{"formula": "interstitial H in amorphous In-Zn oxide (In:Zn = 1:1)", "case": "162-atom sample no. 3, Fermi level at the conduction band minimum, against ½H2", "xc": "HSE06 (relaxed in HSE06)", "remark": "a learned potential made the glass; not checked against measurements", "formation energy at the most stable site in charge state +1 [eV]": -1.32, "defect formation energy at the lowest-energy site (q = -1, only the hydride counted for q = -1) [eV]": 1.21}
{"formula": "H interstitial in amorphous Ga-Zn-O (Ga:Zn = 5:1)", "case": "structure 6, 174 atoms per cell, EF = EC, μ = ½E(H2)", "xc": "r2SCAN meta-GGA", "remark": "a learned potential made the glass; not checked against measurements; includes a lasting rearrangement of the glass", "most-stable-site formation energy (charge -1, OH plus two adjacent trapped electrons) [eV]": 0.05}
{"formula": "an O vacancy in amorphous In-Ga-Zn oxide (In:Ga:Zn = 1:2:1)", "case": "171-atom sample no. 3, Fermi level at the conduction band minimum, against ½O2", "xc": "DD-PBE0", "remark": "a learned potential made the glass; not checked against measurements; corrected for the glass's own relaxation", "formation energy at the most stable site in charge state +2 [eV]": 3.46}
{"formula": "V_O defect in amorphous Ga-Zn oxide, Ga/Zn = 1/1", "case": "structure 7, 162 atoms per cell, EF = EC, μ = ½E(O2)", "xc": "r2SCAN meta-GGA", "remark": "a learned potential made the glass; not checked against measurements", "formation energy at the most stable site in charge state +2 [eV]": 2.89, "formation energy at the most stable site in charge state 0 [eV]": 3.14}
{"formula": "an O vacancy in amorphous In-Ga-Zn oxide (In:Ga:Zn = 2:1:1)", "case": "171-atom sample no. 5, Fermi level at the conduction band minimum, against ½O2", "xc": "r2SCAN meta-GGA", "remark": "a learned potential made the glass; not checked against measurements; corrected for the glass's own relaxation", "formation energy at the most stable site in charge state +2 [eV]": 1.74}
{"formula": "low-density amorphous InGaZnO4 (mass density 5.24 g/cm³) containing an H_i defect", "case": "structure 8, 168 atoms per cell, EF = EC, μ = ½E(H2)", "xc": "HSE06 (relaxed in HSE06)", "remark": "a learned potential made the glass; not checked against measurements; includes a lasting rearrangement of the glass", "most-stable-site formation energy (charge -1, OH plus two adjacent trapped electrons) [eV]": 0.11}
{"formula": "vacant O site in amorphous In–Ga–Zn oxide (In:Ga:Zn = 1:4:1)", "case": "structure 1, 174 atoms per cell, EF = EC, μ = ½E(O2)", "xc": "DD-PBE0", "remark": "a learned potential made the glass; not checked against measurements", "formation energy at the most stable site in charge state +2 [eV]": 3.07}
{"formula": "interstitial H in amorphous In-Ga-Zn-O with an In:Ga:Zn atomic ratio of 4:1:1", "case": "structure 7, 174 atoms per cell, EF = EC, μ = ½E(H2)", "xc": "r2SCAN meta-GGA", "remark": "a learned potential made the glass; not checked against measurements; includes a lasting rearrangement of the glass", "most-stable-site formation energy (charge -1, OH plus two adjacent trapped electrons) [eV]": 0.40}
{"formula": "vacant O site in amorphous In–Ga–Zn oxide (In:Ga:Zn = 1:1:2)", "case": "structure 2, 162 atoms per cell, EF = EC, μ = ½E(O2)", "xc": "DD-PBE0", "remark": "a learned potential made the glass; not checked against measurements", "formation energy at the most stable site in charge state +2 [eV]": 3.10, "formation energy at the most stable site in charge state 0 [eV]": 2.64}
{"formula": "H interstitial in amorphous In-Ga-O (In:Ga = 3:1)", "case": "structure 7, 180 atoms per cell, EF = EC, μ = ½E(H2)", "xc": "HSE06 hybrid DFT", "remark": "a learned potential made the glass; not checked against measurements", "formation energy at the most stable site in charge state +1 [eV]": -1.28, "defect formation energy at the lowest-energy site (q = -1, only the hydride counted for q = -1) [eV]": 1.04}
{"formula": "interstitial H in amorphous In-Ga-Zn-O with an In:Ga:Zn atomic ratio of 1:3:2", "case": "structure 8, 168 atoms per cell, EF = EC, μ = ½E(H2)", "xc": "DD-PBE0", "remark": "a learned potential made the glass; not checked against measurements; includes a lasting rearrangement of the glass", "most-stable-site formation energy (charge -1, OH plus two adjacent trapped electrons) [eV]": -1.11}
{"formula": "V_O defect in amorphous Ga-Zn oxide, Ga/Zn = 1/5", "case": "structure 6, 150 atoms per cell, EF = EC, μ = ½E(O2)", "xc": "HSE06 hybrid DFT", "remark": "a learned potential made the glass; not checked against measurements; corrected for the glass's own relaxation", "formation energy at the most stable site in charge state +2 [eV]": 2.61}